Simulation summary

* Ag3Mg2La (space group P4/mmm): r²SCAN hyperbolic bandwidth 0.00 eV, mean imaginary dielectric constant ε₂ due to interband transitions at wavelengths of 800 to 2500 nm 41
* DyMgPd (space group P-62m): r²SCAN hyperbolic bandwidth 0.00 eV, mean imaginary dielectric constant ε₂ due to interband transitions at wavelengths of 800 to 2500 nm 43
* ZnAgCa2 (space group P4/mmm): r²SCAN hyperbolic bandwidth 0.00 eV, mean imaginary dielectric constant ε₂ due to interband transitions at wavelengths of 800 to 2500 nm 6.7
* In4CuEu (space group Cmcm): r²SCAN hyperbolic bandwidth 0.00 eV, mean imaginary dielectric constant ε₂ due to interband transitions at wavelengths of 800 to 2500 nm 59
* RuZr4N2 (space group Cmcm): r²SCAN hyperbolic bandwidth 0.00 eV, mean imaginary dielectric constant ε₂ due to interband transitions at wavelengths of 800 to 2500 nm 35
* SnAlCu6 (space group Pmm2): r²SCAN hyperbolic bandwidth 0.00 eV, mean imaginary dielectric constant ε₂ due to interband transitions at wavelengths of 800 to 2500 nm 15
* SnGaPd3 (space group P21/m): r²SCAN hyperbolic bandwidth 0.00 eV, mean imaginary dielectric constant ε₂ due to interband transitions at wavelengths of 800 to 2500 nm 37
* In3Cu8Zr (space group P3m1): r²SCAN hyperbolic bandwidth 0.00 eV, mean imaginary dielectric constant ε₂ due to interband transitions at wavelengths of 800 to 2500 nm 71
* Ga12TiSc3 (space group P4/mmm): r²SCAN hyperbolic bandwidth 0.00 eV, mean imaginary dielectric constant ε₂ due to interband transitions at wavelengths of 800 to 2500 nm 31
* GaPtNb2 (space group P4/mmm): r²SCAN hyperbolic bandwidth 0.00 eV, mean imaginary dielectric constant ε₂ due to interband transitions at wavelengths of 800 to 2500 nm 52
* GaCu2BaGe (space group P4/nmm): r²SCAN hyperbolic bandwidth 0.00 eV, mean imaginary dielectric constant ε₂ due to interband transitions at wavelengths of 800 to 2500 nm 33
* Y5P4Te (space group Immm): r²SCAN hyperbolic bandwidth 0.00 eV, mean imaginary dielectric constant ε₂ due to interband transitions at wavelengths of 800 to 2500 nm 3.2